Simulation summary

According to optB86b-vdW, a parallel bilayer of BN in Ab Ab stacking (site order: bottom to top, uppercase = anion) (remark: not checked against measurements; sensitive to the choice of valence shells) has an energy relative to Ab Bc stacking of 27.53 meV per unit cell and an interlayer spacing between the facing atomic planes of 3.546 Å.